Calculated properties

1. VNi8B2 (C2/m): r²SCAN mean atomic volume 9.9 Å³/atom
2. VRb2Cl4F (P4/mmm): r2SCAN+U+rVV10 mean atomic volume 27.3 Å³/atom